Simulation summary

Formula & Case & Method & Remark & Zn 2p3/2 core-electron binding energy (CEBE) relative to vacuum after calibration to a single measured line [eV] \\
\hline
clean amorphous InGaZnO$_{4}$ & surface Zn atom (bonded to 3 O; 1.9 Å below the surface's top heavy atom; one of 2 alike) & r2SCAN ΔSCF on r2SCAN+rVV10 geometries & its lab check passed, but had no case like this; one small patch, and a learned potential made the glass; its calibration, in a metal, may not carry over & 1028.13 \\